DFT results

When Sr2HfTiO6 (Amm2) (+2% biaxial strain in the (001) plane, other dimensions held) is calculated with SevenNet-0 (machine-learned potential), the energy relative to the unstrained cell is 11.24 meV/atom and the mean in-plane stress, positive in tension is 6.407 GPa.

We ran MACE-MPA-0 (machine-learned potential) on hcp Cu (P63/mmc) (+2% biaxial strain in the (11-20) plane) and found that its energy relative to the unstrained cell is 6.151 meV/atom and its mean in-plane stress, positive in tension is 4.107 GPa.